Calculated properties

PBEsol on HSE06 geometries run on rutile SnO2 in P42/mnm, No. 136, Sn vacancy, charge -3, spin 1/2, about C1 symmetry, nucleus: Sn with 6 O at 2.04 to 2.08 Å, 3.97 Å from the atom with the most spin (remark: the isotropic part lacks core polarization) finished: a_iso(¹¹⁹Sn) = 38.4 MHz, anisotropic part (A∥ − a)/2 of the ¹¹⁹Sn hyperfine interaction = -0.46 MHz